Relaxed structures from a DFT study of an O vacancy near the interface of HfO2/SiO2 on Si(001) (model 2)

They can include metastable forms and reference structures, such as a clean host or a free molecule. Learned potentials proposed many of the starting structures, and made any amorphous part.

A periodic cell (H8Hf66O259Si244, charge +1, net moment 1 μB), relaxed in HSE06:
577
Lattice="10.8885 10.8885 0 -10.8885 10.8885 0 -0.2638 -0.329 39.0348" pbc="T T T"
O -2.939 7.977 0.215
O 7.955 7.98 0.209
O 2.732 8.076 0.287
O 2.736 18.948 0.274
O -8.219 13.464 0.378
O 2.667 13.457 0.377
Si 1.642 6.906 0.629
Si -1.875 9.171 0.575
Si 9.023 9.168 0.575
Si 1.649 17.776 0.621
Si -1.918 3.432 0.749
Si -4.054 6.879 0.696
Si 6.84 6.88 0.688
Si -3.534 12.514 0.66
Si 7.359 12.506 0.657
Si -1.917 14.322 0.749
Si -7.051 9.181 0.753
Si 3.841 9.19 0.76
Si -9.31 12.318 0.764
Si 1.577 12.308 0.76
Si -7.142 14.603 0.821
Si 3.746 14.589 0.828
Si -0.122 8.025 1.762
Si -0.115 18.904 1.756
Si -2.866 5.234 1.925
Si -5.425 13.405 1.872
Si 5.468 13.396 1.873
Si -2.864 16.125 1.923
Si -0.118 2.53 1.983
Si -0.119 13.414 1.978
Si 2.612 5.312 2.084
Si -5.529 8.027 2.096
Si 5.365 8.027 2.092
Si -8.22 10.719 2.053
Si 2.668 10.721 2.062
Si 8.091 10.749 2.055
Si -2.804 10.753 2.055
Si 2.616 16.193 2.087
Si -1.43 6.629 3.211
Si -1.427 17.516 3.209
Si 1.211 9.337 3.277
Si -6.795 12.082 3.317
Si 4.094 12.081 3.323
Si -4.197 14.802 3.33
Si 6.691 14.799 3.331
Si 1.213 20.223 3.271
Si 1.205 3.941 3.356
Si 4.02 6.625 3.413
Si -4.196 9.427 3.408
Si 6.696 9.425 3.406
Si -1.374 12.027 3.398
Si 9.517 12.027 3.399
Si 1.203 14.823 3.355
Si 4.019 17.51 3.416
Si -2.78 7.992 4.634
Si -8.226 13.453 4.636
Si 2.663 13.453 4.64
Si -2.777 18.879 4.633
Si -0.133 5.306 4.689
Si 2.597 8.004 4.668
Si -0.053 10.669 4.739
Si -2.797 13.435 4.664
Si 8.093 13.433 4.666
Si -5.528 16.132 4.734
Si 5.361 16.13 4.736
Si -0.132 16.192 4.688
Si 2.597 18.892 4.668
Si -0.051 21.555 4.736
Si -5.545 10.746 4.77
Si 5.346 10.743 4.771
Si -1.465 3.917 6.039
Si -4.145 6.633 6.02
Si 1.26 6.639 6.036
Si -9.563 12.07 6.017
Si 1.324 12.071 6.02
Si -1.466 14.805 6.039
Si -4.144 17.522 6.019
Si 1.259 17.527 6.035
Si -1.446 9.326 6.059
Si -6.933 9.354 6.052
Si 3.956 9.352 6.053
Si -4.151 12.103 6.064
Si 6.739 12.101 6.065
Si -6.904 14.79 6.068
Si 3.984 14.79 6.07
Si -1.444 20.214 6.058
Si -0.063 2.543 7.358
Si -2.815 5.277 7.402
Si 2.62 5.281 7.399
Si -5.54 7.979 7.372
Si -0.084 7.977 7.417
Si 5.349 7.978 7.372
Si -8.258 10.718 7.422
Si -2.81 10.711 7.399
Si 2.631 10.718 7.423
Si 8.08 10.71 7.4
Si -5.513 13.449 7.421
Si -0.064 13.432 7.359
Si 5.376 13.449 7.421
Si -2.815 16.164 7.402
Si 2.619 16.171 7.4
Si -0.083 18.865 7.417
Si 1.27 3.907 8.741
Si -4.178 9.331 8.735
Si 6.711 9.33 8.734
Si -6.872 12.07 8.747
Si -1.433 12.082 8.729
Si 4.016 12.069 8.747
Si 9.457 12.083 8.729
Si 1.269 14.796 8.742
Si -1.451 6.619 8.76
Si 3.99 6.635 8.761
Si 1.266 9.346 8.771
Si -4.16 14.82 8.783
Si 6.729 14.821 8.782
Si -1.451 17.507 8.759
Si 3.989 17.525 8.762
Si 1.266 20.236 8.771
Si -0.107 5.248 10.106
Si -2.818 7.977 10.108
Si 2.636 8 10.141
Si -5.528 10.692 10.088
Si -0.135 10.683 10.099
Si 5.361 10.691 10.086
Si -8.229 13.445 10.076
Si 2.659 13.445 10.075
Si -2.751 13.467 10.114
Si 8.139 13.468 10.113
Si -0.107 16.137 10.106
Si -5.54 16.169 10.131
Si 5.348 16.171 10.13
Si -2.817 18.864 10.107
Si 2.637 18.89 10.142
Si -0.133 21.573 10.1
Si 1.228 6.616 11.447
Si -9.626 12.069 11.354
Si -4.127 12.054 11.376
Si 1.262 12.067 11.351
Si 6.762 12.055 11.372
Si 1.228 17.506 11.446
Si -4.165 6.632 11.486
Si -1.494 9.333 11.498
Si -6.871 9.369 11.499
Si 4.018 9.367 11.496
Si -6.877 14.78 11.476
Si 4.011 14.781 11.474
Si -4.163 17.519 11.487
Si -1.493 20.22 11.497
Si -1.416 3.933 11.552
Si -1.417 14.821 11.552
Si -8.309 10.766 12.75
Si 2.58 10.765 12.746
Si -5.444 13.376 12.749
Si 5.444 13.377 12.745
Si 0.021 2.507 12.801
Si 2.599 5.264 12.779
Si -0.15 7.937 12.845
Si -2.859 10.736 12.829
Si 8.03 10.736 12.825
Si 0.019 13.391 12.798
Si 2.599 16.154 12.776
Si -0.15 18.825 12.845
Si -2.845 5.288 12.909
Si -5.471 8.026 12.86
Si 5.418 8.024 12.856
Si -2.845 16.174 12.912
Si 4.002 6.616 14.079
Si 1.257 9.352 14.076
Si -6.921 12.129 14.07
Si -1.399 12.059 14.102
Si 3.968 12.129 14.065
Si 9.489 12.059 14.099
Si 3.999 17.506 14.079
Si 1.255 20.241 14.079
Si 1.376 3.836 14.217
Si -4.159 14.69 14.225
Si 1.375 14.721 14.209
Si 6.727 14.693 14.218
Si -1.548 6.681 14.335
Si -4.226 9.469 14.305
Si 6.662 9.47 14.297
Si -1.547 17.568 14.337
Si 2.806 8.164 15.348
Si -5.929 15.775 15.296
Si -0.354 15.802 15.35
Si 4.958 15.775 15.292
Si -0.358 4.918 15.352
Si -8.085 8.165 15.351
Si -0.24 10.527 15.423
Si -7.495 13.992 15.403
Si 3.393 13.993 15.394
Si -0.244 21.416 15.423
Si -2.512 2.649 15.521
Si -6.014 10.529 15.517
Si 4.876 10.529 15.511
Si -2.509 13.536 15.53
Si -2.605 8.45 15.677
Si 8.28 8.451 15.672
O -1.468 3.848 15.885
O -7.02 9.289 15.885
O 3.87 9.289 15.882
O -1.466 14.737 15.89
O -1.358 9.458 15.998
O -1.362 20.346 15.999
O 2.085 7.463 16.63
H -10.485 11.162 16.604
H 0.409 11.161 16.604
O 2.082 18.357 16.636
H 5.261 5.236 16.714
O 0.415 5.349 16.698
H 5.26 16.121 16.71
O 0.439 16.222 16.687
O -2.832 12.769 16.936
O 8.049 12.769 16.923
O -5.822 11.274 16.966
O 5.069 11.275 16.96
O -7.085 13.587 16.973
O 3.806 13.589 16.964
O -3.31 8.305 17.174
O 7.564 8.307 17.163
Si 1.178 6.473 17.497
Si 1.182 17.354 17.496
Si -6.235 12.555 17.878
Si 4.655 12.557 17.87
O 0.022 7.361 18.194
O 0.008 18.223 18.187
Si -3.279 12.327 18.426
Si 7.609 12.328 18.416
O 2.113 5.61 18.51
O -3.304 10.688 18.508
O 7.586 10.69 18.498
O 2.12 16.498 18.511
Si -3.312 9.079 18.6
Si 7.567 9.081 18.589
O -4.803 12.927 18.587
O 6.085 12.929 18.582
O -6.983 7.381 19.05
O 3.919 7.363 19.045
O -7.3 12.348 19.114
O 3.586 12.35 19.101
O -6.769 9.917 19.374
O 4.087 9.909 19.351
O -2.035 19.432 19.438
O -2.238 2.006 19.529
O -4.576 8.528 19.492
O 6.302 8.542 19.484
O -2.026 8.552 19.457
O -2.243 12.89 19.546
Si -0.546 7.886 19.59
Si -0.56 18.761 19.578
Si 3.068 6.138 19.678
Si 3.069 17.032 19.682
Si -6.151 8.511 19.841
Si 4.726 8.515 19.83
O 4.15 5.101 20.24
Si -7.255 11.192 20.206
Si 3.617 11.189 20.187
O 4.166 16.009 20.239
O 0.556 8.769 20.302
O 0.546 19.646 20.283
O -0.914 6.58 20.547
O -0.93 17.462 20.544
O -0.409 3.76 20.57
O -0.42 14.65 20.582
O -4.137 16.642 20.743
Si -1.237 2.359 20.783
O -4.117 5.756 20.759
Si -1.245 13.248 20.802
O 2.024 6.543 20.883
O -8.657 10.75 20.944
O 2.22 10.766 20.937
O 2.018 17.427 20.885
O -0.152 1.116 20.978
O -0.161 12.008 21.008
Si -5.495 15.95 21.268
Si 5.403 15.964 21.277
O -6.667 8.33 21.391
O 4.21 8.348 21.38
O -6.281 11.548 21.428
O 4.591 11.536 21.412
Hf -2.641 6.704 21.638
Hf -2.661 17.581 21.629
Hf 1.978 8.482 21.681
O -5.326 14.41 21.684
O 5.558 14.417 21.678
Hf 1.956 19.368 21.673
Hf 0.239 5.217 21.799
O -3.882 10.494 21.846
O 6.975 10.466 21.799
Hf 0.227 16.111 21.808
Si -9.873 11.404 21.906
Si 1.023 11.416 21.922
O -2.102 2.401 22.165
O -2.111 13.297 22.184
O -1.811 8.681 22.327
O -1.845 19.556 22.285
Si -5.255 11.081 22.544
Si 5.624 11.068 22.517
O -4.103 7.919 22.575
O 6.769 7.899 22.591
O -1.722 5.423 22.737
Si 7.606 9.304 22.734
O -10.208 9.982 22.67
O 0.711 9.994 22.697
O -1.741 16.315 22.745
O -5.833 5.725 22.781
O 5.051 5.708 22.782
Si -3.252 9.31 22.756
O 0.582 7.305 22.948
O -9.248 12.443 22.93
O 1.652 12.464 22.937
O 0.558 18.194 22.943
O -0.018 3.732 23.092
O 2.039 4.979 23.123
O -0.025 14.628 23.103
O 2.037 15.884 23.132
O 2.894 8.147 23.497
O -8.013 8.151 23.487
O -4.919 12.34 23.526
O 5.97 12.336 23.482
Hf -6.002 7.738 23.566
Hf 4.892 7.715 23.611
O -5.654 9.907 23.605
O 5.254 9.916 23.618
Hf 5.388 14.411 23.61
Hf -5.524 14.456 23.618
Hf -1.793 3.314 23.889
Hf -1.803 14.203 23.908
Hf -0.515 19.683 23.95
Hf -0.442 8.794 23.993
Hf 1.599 3.157 24.131
Hf 1.597 14.065 24.144
O 7.877 9.894 24.217
O -3.705 3.973 24.255
O -3.021 9.87 24.262
O -3.719 14.853 24.275
O -7.221 13.714 24.353
O 3.665 13.757 24.379
Hf 1.978 6.517 24.45
Hf 1.981 17.415 24.451
O -1.89 7.646 24.907
O -1.937 18.552 24.911
O -0.155 2.385 25.207
O 3.822 6.551 25.176
O -4.709 7.55 25.205
O -0.131 13.295 25.223
O 3.841 17.483 25.183
O 6.125 7.537 25.257
Hf -4.26 11.327 25.294
Hf 6.591 11.303 25.271
O -2.635 12.742 25.261
O 8.228 12.743 25.252
O 0.682 5.209 25.391
O -0.02 10.203 25.419
O 0.644 16.123 25.363
O -0.086 21.11 25.353
O 0.686 7.797 25.588
O 0.644 18.701 25.564
O -1.774 4.461 25.863
O -5.677 15.291 25.88
O 5.26 15.325 25.87
O -1.807 15.36 25.898
Hf -0.887 6.312 26.115
O 5.785 12.919 26.129
Hf -0.939 17.206 26.093
O 2.012 3.295 26.155
O -5.075 12.884 26.233
O 2.029 14.263 26.176
Hf -1.138 0.842 26.289
Hf -3.242 8.609 26.289
Hf 7.545 8.588 26.335
Hf -1.085 11.73 26.299
Hf -3.685 3.597 26.379
O -5.257 10.074 26.445
Hf -3.728 14.517 26.404
O 5.603 10.102 26.462
Hf -6.984 13.684 26.462
Hf 3.925 13.779 26.48
Hf -5.535 6.36 26.64
O 8.141 10.533 26.589
O -2.712 10.551 26.612
Hf 5.184 6.338 26.765
Hf 0.204 3.676 27.033
Hf 0.211 14.609 27.046
Hf 1.028 20.25 27.004
Hf 1.146 9.376 27.141
O 3.055 8.886 27.194
O -7.959 8.991 27.266
O -7.555 11.927 27.323
O -1.769 7.686 27.397
O 3.365 12.033 27.356
O -1.856 18.528 27.408
O -3.93 5.249 27.493
O -4.036 16.152 27.527
O -1.186 2.318 27.69
O -4.415 7.779 27.737
O -1.136 13.21 27.694
O 0.068 0.042 27.843
O 6.356 7.806 27.788
O -0.268 5.496 27.885
O 0.096 10.958 27.869
O -0.232 16.449 27.856
Hf -6.432 10.223 28.117
O 3.834 6.26 28.245
Hf 4.42 10.209 28.173
O -3.616 13.733 28.318
O 7.172 13.694 28.306
O -7.061 14.44 28.362
O 3.858 14.604 28.424
O 1.097 2.688 28.545
O 0.774 7.957 28.474
O 0.7 18.963 28.489
O 1.107 13.679 28.588
O -4.436 10.163 29.07
O 6.418 10.18 29.08
O 2.325 10.016 29.239
Hf -7.994 12.808 29.243
Hf 2.918 12.923 29.24
Hf -0.975 7.132 29.279
Hf 2.715 7.754 29.294
Hf -0.994 18.026 29.273
Hf -8.284 8.006 29.37
O -6.378 8.551 29.437
O -6.246 11.792 29.441
Hf -0.372 1.362 29.467
Hf -3.764 4.509 29.496
O -8.449 10.12 29.475
O 4.575 11.788 29.512
Hf -0.351 12.265 29.456
Hf -3.736 15.42 29.527
O 4.473 8.64 29.6
Hf -4.254 12.208 29.577
Hf 6.596 12.174 29.608
Hf -4.417 8.224 29.746
O -2.256 11.666 29.651
O 8.608 11.667 29.657
O -2.127 5.558 29.806
Hf 6.419 8.181 29.814
O -2.043 16.374 29.773
O -5.073 6.025 29.86
Hf 4.128 4.828 30.031
O 5.921 6.079 29.975
O -2.304 8.493 30.027
O -2.337 19.353 30.041
O -5.237 14.122 30.26
O 5.648 14.085 30.332
Hf 4.154 15.67 30.276
O 2.773 17.072 30.361
O 2.714 6.079 30.535
O 1.537 12.174 30.511
O -9.395 12.183 30.564
O -0.366 10.52 30.817
O 10.498 10.532 30.836
O 2.884 3.324 30.852
O -0.401 2.881 31.036
O -0.148 6.437 30.968
O 2.883 14.212 30.961
O -0.136 17.312 30.955
O 1.82 8.251 31.125
O -0.426 13.72 31.071
Hf 1.66 10.217 31.213
O 1.735 19.186 31.185
O -3.032 3.794 31.323
Hf -2.348 10.345 31.268
Hf 8.521 10.331 31.277
Hf -9.266 10.282 31.36
O -3.047 14.708 31.36
O -3.866 12.017 31.512
O 7.045 11.987 31.55
Hf -1.212 4.746 31.567
O -4.089 9.153 31.649
Hf -1.202 15.613 31.575
O 6.792 9.164 31.669
Hf 1.362 2.782 32.062
O 3.4 10.427 32.091
Hf 1.318 13.598 32.087
O -5.925 15.673 32.138
O -7.503 10.338 32.213
O 5.044 15.685 32.21
Hf 1.527 17.416 32.24
Hf 1.539 6.552 32.272
Hf -4.75 13.793 32.32
Hf 6.221 13.748 32.368
O 0.758 4.622 32.51
O 0.774 15.482 32.489
O -5.546 7.482 32.723
O 5.33 7.462 32.662
O -6.213 12.537 32.842
O 4.735 12.537 32.908
O 1.138 11.623 32.95
O -9.712 11.697 32.993
Si -4.669 8.78 33.136
Si 6.189 8.751 33.134
Si 4.731 6.029 33.187
Si -6.127 6.052 33.246
O 8.866 10.343 33.241
O -2.028 10.377 33.236
O -1.904 5.363 33.29
Si -6.648 11.077 33.344
Si 4.224 11.068 33.305
O -1.876 16.262 33.293
O 3.174 17.077 33.303
O 3.159 6.215 33.373
O 0.584 7.635 33.608
O 0.573 18.41 33.618
O -5.471 10.037 33.765
O 5.351 9.986 33.752
O -3.446 8.446 34.149
O 7.412 8.431 34.156
O -4.349 14.223 34.187
O 6.607 14.244 34.221
O 1.613 2.684 34.442
O 1.569 13.511 34.403
O 5.602 5.771 34.508
Si 1.69 11.816 34.464
Si -9.15 11.891 34.507
O -5.302 5.774 34.583
Si 8.558 9.526 34.608
Si -2.324 9.562 34.609
O -7.653 11.338 34.634
O 3.191 11.28 34.579
Si -1.645 5.172 34.864
Si -1.656 16.028 34.866
O -0.696 3.847 35.032
O -0.704 14.703 35.02
Si 0.046 7.678 35.113
Si 0.033 18.504 35.123
O -0.954 8.948 35.232
Si -4.509 15.435 35.22
O -0.954 19.785 35.208
Si -4.476 4.556 35.263
O -0.859 6.403 35.51
Si 0.794 3.609 35.584
Si 0.787 14.456 35.562
O -0.878 17.246 35.556
O -3.001 5.021 35.719
O -10.072 11.326 35.686
O 0.792 11.283 35.675
O -3.024 15.856 35.69
O 1.618 4.945 35.806
O -2.989 10.4 35.839
O 7.915 10.373 35.842
O 1.621 15.788 35.786
O 1.332 7.574 36.129
O 1.331 18.415 36.122
O -5.42 15.152 36.517
O 5.512 15.125 36.557
Si 1.928 6.207 36.789
Si 1.932 17.046 36.779
O 0.713 2.694 36.908
O 0.726 13.547 36.888
O 3.549 17.044 36.947
Si 0.239 1.146 37.038
O 3.545 6.199 36.97
Si 0.241 12.004 37.032
O -1.357 1.065 37.093
O -1.356 11.949 37.107
Si -2.541 10.861 37.32
Si 8.359 10.854 37.318
Si 4.679 5.193 37.574
Si 4.688 16.062 37.584
O -3.762 11.569 38.137
O 7.135 11.558 38.135
O 1.133 5.919 38.182
O -1.91 9.634 38.192
O 8.999 9.636 38.195
O 1.147 16.769 38.18
H -1.805 3.486 38.399
O -5.137 6.062 38.409
O 5.767 6.056 38.398
O 0.861 11.338 38.352
O -10.037 11.358 38.357
H -1.804 14.374 38.398
O 3.936 4.121 38.497
O 3.937 14.996 38.504
H -6.687 9.445 38.578
H 4.201 9.456 38.585
